We ran PBEsol on AgAuIn2Te8 (P-1, No. 2) (remark: doubtful: the cell and its end members may not have kept one structure) and found that its E_mix (ref. AuInTe4 and AgInTe4, both C2/m) is -4.813 meV per atom.